Ca12Al14O33 [I-4] by DFT-HSE06 => calculated band-gap energy 3.2 eV [measured: Ca12Al14O33 (I-43d): band gap = 7.0 eV (stoichiometric insulating C12A7, approximate)]